Computed values

crystal & space group & case & theory & result \\
\hline
CuSO4 & Pnma & (010) surface, ending in half a plane of O over half a plane of SO2, half a plane of O and Cu, from the bulk band edges & r²SCAN & electron affinity χ 7.66 eV \\
monoclinic Ta2NiSe7 & C2/m, monoclinic & - & r2SCAN+rVV10 & monolayer thickness t (top to bottom atomic plane) 5.94 Å; interlayer spacing in the crystal 6.63 Å; shortest interlayer contact 3.32 Å \\